Calculated properties

formula, case, functional, remark, nuclear quadrupole coupling constant (NQCC) of gallium-69 [MHz], Voronoi spin population of the atom [electrons]
monoclinic gallia, "(Li_{Ga}–Li_{Ga}) defect complex, charge -1, spin 1/2, on the Ga site with 4 O at a mean 1.84 Å and the Ga site with 4 O at a mean 1.84 Å, about C2 symmetry, nucleus: Ga with 6 O at 1.92 to 2.11 Å, 4.46 Å from the atom with the most spin, mean of 2 alike", r2SCAN on HSE06 geometries, -, 13.0, 0.000
hexagonal gallium(III) nitride, "(Mn_{Ga}–V_{Ga}) defect complex, charge -3, spin 2, about Cs symmetry, nucleus: Ga with 4 N at 1.93 to 1.96 Å, 3.27 Å from the atom with the most spin, mean of 2 alike", PBEsol on HSE06 geometries, may be spin-contaminated, -6.98, 0.009
B1 magnesia, "(Ga_{Mg}–Li_{Mg}) defect complex, charge -1, spin 1/2, about C2v symmetry, nucleus: Ga with 4 O at 2.03 to 2.19 Å, part of the defect and with the most spin", PBEsol on HSE06 geometries, this charge is never the stable one, 7.81, 0.319